Simulation summary

Task: estimate the rev-vdW-DF2 result for O split-off from surface-bound RhO(cod) on Rh(100), leaving Rh(cod)* and O* (cod: 1,5-cyclooctadiene) (remark: this method missed its lab check; the saddle has no imaginary mode on a rigid slab).
Answer: E<sub>a</sub> from the adsorbed reactant 0.17 eV

Task: estimate the r2SCAN on HSE06 geometries result for Cu on the B site in c-boron nitride (charge 0, spin 1, about C2v symmetry, nucleus: Cu with 4 N at 1.79 to 1.82 Å, part of the defect and with the most spin) (remark: transition-metal guests' couplings missed their lab check; much of the isotropic part may be the PAW potential's error; the orbital term is left out, and may be large).
Answer: Fermi contact contribution to the ⁶³Cu hyperfine coupling -152 MHz

Q: What does RPBE ΔSCF on r2SCAN+rVV10 geometries give for an N atom (in H3N2; bonded to H and N, and to 2 Cu of the surface) of the adsorbed product of the step N2H4 → NHNH2* + H* (N2H4 dissociates at a bond to H) on adsorbate-free Cu (110) facet (surface coverage 0.93 nm⁻²) (remark: the product may have lower forms)?
A: The N 1s core-level binding energy relative to E<sub>F</sub> (calibrated against one experimental peak) is 398.79 eV.

Task: estimate the HSE06 result for a Ga atom occupying a P lattice site (Ga<sub>P</sub>) in zinc blende InP (F-43m) (charge 0, spin 1, about C3v symmetry, nucleus: P with 4 In at 2.56 to 2.57 Å, 4.18 Å from the atom with the most spin, mean of 6 alike) (remark: the ground state is unsure; the isotropic part lacks core polarization).
Answer: smallest-magnitude principal value of the ³¹P hyperfine tensor 22.6 MHz, intermediate-magnitude principal value of the ³¹P hyperfine tensor 23.4 MHz and largest-magnitude principal value of the ³¹P hyperfine tensor 59.9 MHz

Q: What does harmonic transition-state theory on optB88-vdW//rev-vdW-DF2 give for the reaction SiH2Cl2* → SiH2Cl* + Cl* on Si-terminated C54-TiSi2(111) precovered with 4.4 CH3CH(CH3)O per nm² (1.36 nm² cell) (remark: the same calculation in rev-vdW-DF2 missed its lab check on clean surfaces' barriers; the layer has a lower arrangement that the search missed; the surface itself rearranges; counts from the reactant's rearranged layer; the top may be too high, as its layer is in a higher form than the reactant's; the search may have missed a lower arrangement of the layer; getting through the layer probably has a higher barrier)?
A: The log₁₀ of the reaction probability per gas-surface collision at 300 °C, without blocking by the layer is -13.8.

Task: estimate the LAK with a full core hole on r2SCAN geometries result for an O atom (neighbours Ga at 1.86 Å (which has 4 O), Ga at 1.90 Å (5 O), In at 2.07 Å (5 O); 3.8 Å from the defect) at an O vacancy (charge 0; the missing O was bonded to 1 In and 2 Ga; nearest metals Ga at 1.7 Å, In at 1.8 Å, Ga at 2.4 Å, Ga at 3.4 Å and Ga at 3.4 Å) in amorphous In-Ga-O with In:Ga = 1:2 (broadened by 1 eV, energy scale aligned to the experimental peak of ZnO) (remark: such values missed their lab check; a learned potential made the glass; it may ionize in a larger cell).
Answer: onset energy of the oxygen K-edge NEXAFS spectrum at the 0.25 Mb level 532.66 eV, center of gravity of the O K-edge absorption from 528 to 548 eV 538.89 eV and position of the only O K-edge absorption peak 536.4 eV

Q: What does LAK on r2SCAN geometries give for a Zn atom (bonded to 4 O; 3.75 Å from the defect) at an O vacancy holding one H (charge -1; as H on metal; the missing O was bonded to 4 Zn; nearest metals Zn at 1.6 Å, Zn at 1.7 Å, Zn at 1.7 Å, Zn at 2.2 Å and Zn at 3.5 Å) in amorphous Ga-Zn-O with Ga:Zn = 1:5 (remark: such values missed their lab check; a learned potential made the glass; metals trap two of the electrons, and in HSE06 such forms are almost never as stable as charge +1)?
A: The C_Q (e²qQ/h) of ⁶⁷Zn is 20.7 MHz.

Q: What does r2SCAN ΔSCF on r2SCAN+rVV10 geometries give for a Ta atom (in Br5Ta; bonded to 5 Br, and to O of the surface) of reacted TaBr5 (turned into Br5HOTa (with OH from the slab, with no bond to the surface)) on hydroxylated α-Al<sub>2</sub>O<sub>3</sub> (0001) facet with bridge-bonded OH at a surface concentration of 15.3/nm² (surface coverage 0.73 nm⁻²) (remark: its lab check passed, but had no case like this; its calibration, in a metal, may not carry over; other products may be lower; less sure, as electrons probably drifted into a level that the hole pulls down; less sure for a transition metal in a compound)?
A: The Ta 4f7/2 binding energy (referenced to the vacuum level of the adsorbate-free surface, calibrated to one measured line) is 30.62 eV.

Q: What does HSE06 give for N on O's site next to N on O's site in rutile SnO2 (P42/mnm) (charge -1, spin 1/2, about Cs symmetry)?
A: The spin population summed over all N atoms is 0.96 electrons, the spin population summed over all O atoms is 0.05 electrons and the spin population summed over all Sn atoms is -0.02 electrons.

Task: estimate the RPBE//rev-vdW-DF2 result for Cu(acac)2 adsorbed on Al/Cu-terminated θ-CuAl2(101) (acac: acetylacetonate) (remark: the same calculation in rev-vdW-DF2 missed its lab check on binding energies; some starts fell apart, so it may be short-lived).
Answer: ΔG of adsorption at 200 °C and a pressure of 10 Pa, harmonic adsorbate model -0.70 eV, ΔG of adsorption at 300 °C and a pressure of 10 Pa, harmonic adsorbate model -0.39 eV and ΔG of adsorption at 400 °C and a pressure of 10 Pa, harmonic adsorbate model -0.09 eV

Task: estimate the r²SCAN result for a Be atom occupying a Si lattice site (Be<sub>Si</sub>) in Mo1 Si2 (I4/mmm) (remark: not checked against measurements; may not be converged with the cell's size).
Answer: heat of solution of beryllium (references: bulk Be and bulk Si) 0.47 eV

Q: What does TASK on r2SCAN geometries give for hexagonal AlN (P63mc) with C substituting for 6.25% of the Al atoms (3.0×10²¹ cm⁻³) (neutral-dopant supercell, cell held at the pristine r2SCAN lattice, mirror-only site symmetry, spin-orbit coupling omitted) (remark: not checked against measurements)?
A: The doping-induced shift of the lowest level of the split valence band edge (majority spin) is -0.060 eV, the spectral weight carried by the lowest level split from the top of the valence band, for majority spin is 65 %, the doping-induced energy shift of the second-lowest VBM sublevel, majority spin is 0.553 eV and the spectral weight of the second-lowest majority-spin level derived from the valence-band edge is 16 %.